DFT results

Calculations on a neutral Ta-on-Zr antisite in ZrTa2 (space group Fd-3m) (24-atom cell) with r²SCAN yield a mean outward shift of the defect site's first shell of neighbours of -0.048 Å and a largest shift of a host atom of 0.056 Å. With GGA-PBEsol, we obtain for Cs2SnCl2I2 (space group I4/mmm) an elastic constant C13 of 5.16 GPa, an elastic constant C33 of 26.66 GPa, an elastic constant C44 of 2.17 GPa and a Poisson's ratio (Hill average) of 0.326. With GGA-PBEsol, we obtain for Ag7Al (space group Immm) a volume of 16 Å³ per atom. With r2SCAN+D3(BJ)-ATM, we obtain for L12 Ru3Nb a density of states within about 0.4 eV of the Fermi level of 1.049 states/eV per atom.